| compound | symmetry | system | functional | remark | result | experiment |
|---|---|---|---|---|---|---|
| Sr6GeO8 | Fm-3m | - | PET-OMat-S+D3(BJ) (machine-learned potential) | - | isotropic shear modulus μ (Hill approximation) 56.11 GPa; VRH-averaged elastic modulus E 139.8 GPa; elastic constant C<sub>11</sub> 176.4 GPa; elastic constant C<sub>12</sub> 49.33 GPa; elastic constant C<sub>44</sub> 51.66 GPa; Poisson's ratio (Voigt–Reuss–Hill average) 0.246 | - |
| L12 MnNi3 | Pm-3m | +2% uniaxial strain along [110], other dimensions held | HSE06 | - | total magnetic moment per atom 1.47 Bohr magnetons per atom | unstrained Ni0.75Mn0.25 (Pm-3m): saturation moment per atom = 1.02 μB (atomically ordered) |
| Sn<sub>2</sub>F<sub>3</sub>I | Cmcm | - | r2SCAN | without LO-TO splitting | maximum zone-center phonon frequency (no LO-TO splitting) 386 cm⁻¹ | - |
| NaIrSe2 | R3m | - | PET-MAD-S 1.6 (machine-learned potential) | without LO-TO splitting | maximum zone-center phonon frequency (no LO-TO splitting) 212 cm⁻¹ | - |
| Na<sub>2</sub>InGaS<sub>4</sub> | I-42m | - | PBEsol | - | conduction-band effective mass 0.23 m_e | - |
| FeAl2 | Fddd | - | SOGGA | - | mean atomic volume 12.5 Å3/atom | - |
| RuCu<sub>2</sub> | P-3m1 | - | rSCAN | - | density of electronic states g(E) within roughly 0.2 eV on either side of the Fermi level 0.790 states/eV per atom; Fermi velocity averaged over the Fermi surface 4.485 10⁵ m/s | - |
| SrCu2O2 | I41/amd | +2% uniaxial strain along [001] | rigid-ion Morse (force field) | doubtful: it relaxed to a cell whose proportions differ from the given one's by over 8% | mean atomic volume 13.7 Å3/atom | - |
| RbLaSe<sub>2</sub> | P-3m1 | - | r2SCAN | - | harmonic mean of the directional hole effective masses 0.700 m_e | - |
| Sn<sub>4</sub>SSe<sub>2</sub>Te | P2/m | - | r2SCAN | without LO-TO splitting | maximum zone-center phonon frequency (no LO-TO splitting) 156 cm⁻¹ | - |
| TaFeIrAl | F-43m | - | HSE06 | - | ΔH<sub>f</sub> -0.58 eV/atom | - |
| Ti<sub>4</sub>CO | P2/m | - | vdW-DF2 | - | mean atomic volume 13.3 Å3/atom | - |
| Rb2SeCl4IBr | I4mm | +0.75% shear strain between [100] and [001] | PBEsol | - | mean electronic dielectric constant ε<sub>∞</sub> 4.300; isotropically averaged refractive index n(λ → ∞) 2.074 | - |
| GdAgO<sub>2</sub> | R-3m | - | MACE-MPA-0 (machine-learned potential) | - | highest Γ-point phonon frequency of the simulation cell 549.0 cm⁻¹ | - |
| ZrCu<sub>2</sub>Ga | Fm-3m | -0.75% uniaxial strain along [111] | HSE06 | - | calculated band-gap energy 0.00 eV | - |
| ScZn<sub>2</sub>SbS<sub>5</sub>O | P1 | - | PBEsol | - | polycrystalline longitudinal elastic wave velocity v<sub>l</sub> 5.375 km/s; speed of sound (shear waves, polycrystal) 2.694 km/s; Debye temperature from elastic wave velocities 341.4 K | - |